First-principles data

AlN(0001) with 0.75 ML OH and 0.25 ML H2O together capping every top Al atom, surface O atom (bonded to H and Al, and to Zr of the adsorbate; donating an H bond to O; level with the adsorbate-free surface's top heavy atom; one of 3 alike) beside intact adsorbed ZrCl4, surface concentration Γ = 1.00 nm⁻²
functional: r²SCAN+rVV10
remark: the slab has an unscreened polarization field; the surface is metastable, as it has a lower form; partly dissociated, with a bond stretched by over 18%; a bond of the surface opens
bond length O-H: 0.98 Å
bond length O-Al: 1.78 Å
bond length O-Zr (to the adsorbate): 2.26 Å
hydrogen-bond length from H to its acceptor (donated to O): 2.03 Å